Crystal, Space group, System, Theory, Remark, Result
gas-phase dissociative electron attachment e⁻ + InMe(vinyl) → InMe⁻ + C2H3, -, -, PBE0-D3(BJ)//ωB97X-D3(BJ), not checked against measurements, thermodynamic threshold (T = 0 K) 1.22 eV
gaseous butanol (BuOH), -, "C atom (bonded to 2 H and 2 C; C-C 1.51 to 1.52 Å), isolated molecule", r²SCAN+rVV10, -, interatomic distance between bonded C and H atoms 1.10 Å
β-silicon nitride, -, "zirconium at the silicon position, charge -1, spin 1/2, about Cs symmetry, nucleus: Si with 4 N at 1.67 to 1.76 Å, 2.93 Å from the atom with the most spin, mean of 2 alike", r²SCAN on HSE06 geometries, -, net spin within the atom's Voronoi cell 0.078 electrons
a free-standing (100) film of 6 cation layers cut from polar orthorhombic (Pca21) ZrO2, -, "polar axis c, with 4 H2O taken up on each face per 26 Å² cell", LDA on r²SCAN+rVV10 geometries, not checked against measurements; some molecules are loosely bound and turn easily; sensitive to the arrangement of H, absolute difference in E_vac between the top and bottom surfaces 1.66 eV
gaseous SiCl2(py)⁺, -, "doublet, cation of: dichloro(pyridine)silicon", ωB97X-D3(BJ), -, stockholder (Hirshfeld) charge on Si 0.41 e; net charge on each Cl atom from Hirshfeld population analysis -0.01 e; Hirshfeld charge on the pyridine ligand 0.60 e; Hirshfeld atomic spin population of silicon 0.68; Hirshfeld spin population on each Cl atom 0.11; Hirshfeld spin population on the pyridine ligand 0.09
α-alumina, R-3c, "calcium at the aluminum position, charge -1, no free-carrier scattering, averaged over directions", HSE06 (partly with r²SCAN force constants) + T-matrix and Boltzmann transport, the same calculation in r2SCAN missed its lab check on dopants that give free carriers; the defect's scattering is probably a little low, defect concentration for a 10% reduction in lattice thermal conductivity at 300 K 4.1e+19 cm^-3; defect concentration for a 50% reduction in lattice thermal conductivity at 300 K 8.1e+20 cm^-3
amorphous In-Ga oxide (In:Ga = 2:1), -, "O atom (bonded to 2 In and 1 Ga; 3.31 Å from the defect) at interstitial H (charge -1; as a hydroxyl; nearest metals Ga at 2.4 Å, In at 2.4 Å, Ga at 2.4 Å, In at 2.7 Å and Ga at 2.7 Å)", DFT (r2SCAN), "not checked against measurements; a learned potential made the glass; the structure isn't a minimum in HSE06; metals trap two of the electrons, and in HSE06 such forms are almost never as stable as charge +1; without the cell's charged background, about 0.2 eV higher per unit of positive charge; with the core hole its sign may differ", "initial-state oxygen 1s core-electron binding energy minus its mean value in the film without defects -0.32 eV; O 1s binding energy shift in the initial-state approximation, relative to the same atom without the defect 0.04 eV"
gas-phase formation of TiH(CH3)Cl2 and SiH3SiH2Cl from Ti(CH3)Cl3 and Si2H6 via ligand exchange, -, -, ωB97X-D3(BJ), -, "length of the reacting Ti–Cl bond in the first reactant 2.17 Å; Mayer bond index for the Ti-Cl bond that reacts in the first reactant 1.15; Hirshfeld partial charge on the Ti atom of the first reactant 0.45 e; Si–H bond length (reacting bond, second reactant) 1.49 Å; Mayer bond order in reactant 2 of the Si–H bond involved in the reaction 0.95; Si Hirshfeld charge (reaction site, second reactant) 0.2 e"